First-principles data

Compound; Space group; System; Functional; Remark; Result
IGZO; P2/m; pair made of a silicon dopant on a gallium site and an aluminum dopant on a gallium site (Si_Ga–Al_Ga), Ga and Zn ordered in rows, charge +1, C1 but nearly Cs symmetry, local vibrational mode: the highest of 6, mainly a stretch of O-Si; RPBE at r2SCAN's lattice; its lab check passed, but had no case like this; harmonic vibrational frequency 895 cm-1
CHCCHCHCHC_ads → CCHCHCHC_ads + CH_ads step on the Ru/Si-terminated surface of CsCl-type RuSi(110); -; -; optB88-vdW//rev-vdW-DF2; "the same calculation in rev-vdW-DF2 missed its lab check; the barrier may be too low, as DFT didn't follow the whole path"; E_TS − E_IS, with the adsorbed reactant as initial state 1.57 eV
amorphous indium gallium oxide with an atomic In:Ga ratio of 3:1; -; "H atom (neighbours In at 1.73 Å (which has 5 O), In at 2.09 Å (5 O); nearest O at 2.39 and 2.69 Å) at an O vacancy holding one H (charge +1; as H on metal; the missing O was bonded to 4 In; nearest metals In at 2.1 Å, In at 2.2 Å, In at 2.3 Å, In at 3.0 Å and Ga at 3.3 Å)"; HSE06 on r2SCAN geometries; "such values missed their lab check, which had only other elements; a learned potential made the glass"; "²H NMR quadrupolar coupling parameter C_Q 0.059 MHz; η_Q 0.50"
bare Cu(111); -; "reaction C11H19O2* + H2O → Hthd + OH* at a full inhibitor layer of 2,2,6,6-tetramethyl-3,5-heptanedione (enol) (bound by Hthd → C11H19O2* + ½ H2; 1.3 per nm²), 1.48 nm² cell, gas at 10 Pa"; transition-state theory on rev-vdW-DF2//r2SCAN+rVV10; r2SCAN+rVV10 missed its lab check on layers' densities and losses; "Arrhenius activation energy for desorption of the gaseous product at 250 °C 0.70 eV; log10 of the rate coefficient for desorption of the gaseous product in s⁻¹ at 250 °C 11.3; log10 of the reactive sticking probability at 250 °C -2.6"
amorphous indium gallium oxide with an atomic In:Ga ratio of 2:1; -; "O atom (bonded to 2 In and 1 Ga; 3.67 Å from the defect) at interstitial H (charge +1; as a hydroxyl; nearest metals Ga at 2.4 Å, In at 2.4 Å, Ga at 2.6 Å, Ga at 2.6 Å and In at 2.8 Å)"; LAK on r2SCAN geometries; "such values missed their lab check; a learned potential made the glass; includes a lasting rearrangement of the glass"; electric quadrupole coupling constant C_Q of the O-17 nucleus 5.12 MHz
beta-silicon nitride; P6₃/m; nitrogen vacancy defect (Vac_N), N site type: 3 × Si at mean 1.74 Å, spin polarization 1 μB at q = -2 and 0 μB at q = -3; HISS; "a lower electronic state was found; such values missed their lab check"; "reorganisation energy λ for q = -2, starting at the q = -3 equilibrium geometry 1.14 eV; Huang–Rhys factor in charge state -2, starting from the geometry of charge state -3 19; effective phonon energy at charge -2, -2/-3 configuration coordinate 52 meV; reorganisation energy λ for q = -3, starting at the q = -2 equilibrium geometry 1.01 eV; Huang–Rhys factor in charge state -3, starting from the geometry of charge state -2 16; effective phonon energy at charge -3, -2/-3 configuration coordinate 54 meV"
gaseous Ni(allyl)2; -; name: bis(allyl)nickel; binary-encounter-Bethe (BEB) theory on Hartree-Fock orbitals with an ωB97M-V threshold; "not checked against measurements; Hartree-Fock's electronic state may differ from DFT's"; "total electron-impact ionization cross section at 8 eV 0.196 Å²; total electron-impact ionization cross section at 10 eV 0.885 Å²; total electron-impact ionization cross section at 12 eV 1.66 Å²; total electron-impact ionization cross section at 15 eV 3.15 Å²; total electron-impact ionization cross section at 20 eV 6.39 Å²; total electron-impact ionization cross section at 30 eV 11.4 Å²"
cassiterite (tin dioxide); -; germanium dopant on a tin site (Ge_Sn); DD-RSH-CAM; -; "ZPL of the conduction-band-to-defect transition (initial charge state +1) 2.75 eV; Franck–Condon shift for electron capture at charge +1 1.42 eV; avg. phonon energy (e⁻ capture at q = +1) 51 meV; lower bound on the Huang–Rhys factor S for electron capture in charge state +1 28.1; classical ΔE_b for nonradiative electron capture at charge +1 0.31 eV; emission peak energy for radiative electron capture in charge state +1 1.33 eV"